[optPBE-vdW] VW3CN3 [Amm2]: DOS within ~0.2 eV of E_F = 0.442 states/eV per atom
[MACE-MPA-0 (machine-learned potential)] Cd2HgSeTe2 [Cm]: lowest zone-centre optic mode frequency (negative when imaginary) = 29.69 1/cm
[PET-OMat-S+D3(BJ) (machine-learned potential)] BeZn4SeTe4 [Imm2], under biaxial strain of +1% in the (100) plane: average volume per atom = 26.1 Å³/atom
[hybrid DFT (HSE06)] Bi2TeS [R3m]: theoretical band gap = 0.00 eV